Within HSE06, AcSr4AsSe4 (P4/nmm, tetragonal) is found to have a calculated band-gap energy of 0.69 eV. Al4BeTl4Si2S13 (I-4c2, tetragonal) was studied in r2SCAN, where its calculated band-gap energy equals 3.32 eV. Within DD-r2SCANH with spin-orbit coupling, lithium metaantimonate (Pnna, orthorhombic) is found to have a calculated band-gap energy of 5.76 eV. Ag12PbMg5Ge6Se24 (P1) was studied in HSEsol, where its calculated band-gap energy equals 1.38 eV. Zn2GaAlAs2S2 (Pm) was studied in G0W0 with spin-orbit coupling, where its calculated band-gap energy equals 2.48 eV. Within HSE06, Sn5Ge (P42/n, tetragonal) is found to have a calculated band-gap energy of 0.13 eV. Measurements on SnS (Pnma) find a band gap of 1.09 eV (orthorhombic, 300 K, direct). alpha-stannous sulfide (Pnma, orthorhombic) was studied in vdW-DF3-opt2, where its calculated band-gap energy equals 0.78 eV. Within HSE06, Sr3AlHO4 (I4/mcm) is found to have a calculated band-gap energy of 6.05 eV. chalcopyrite MgSnAs2 (I-42d) was studied in HSE06+D3, where its calculated band-gap energy equals 1.47 eV. CaSb2O4 (P42/mbc) was studied in r2SCAN, where its calculated band-gap energy equals 2.96 eV. Ca3Ba2Si2N6 (C2/m, monoclinic) was studied in DD-r2SCANH with spin-orbit coupling, where its calculated band-gap energy equals 3.40 eV. Na3AsO3S (R3c) was studied in HSE06, where its calculated band-gap energy equals 4.82 eV.